Computed values

Formula & Space group & System & Method & Interatomic distance of the most elongated Hf-O neighbor pair at 9% strain in tension [Å] & Interatomic distance of the most elongated Hf-O neighbor pair at 9.8% strain in tension [Å] & Interatomic distance of the most elongated Hf-O neighbor pair at 10.5% strain in tension [Å] & Interatomic distance of the most elongated Hf-O neighbor pair at 12% strain in tension [Å] \\
\hline
HfO2 & P21/c & baddeleyite structure, axes a < b < c, β = 100°, in uniaxial strain normal to (010), lateral lattice held & r²SCAN & 2.603 & 2.684 & 2.764 & 2.928 \\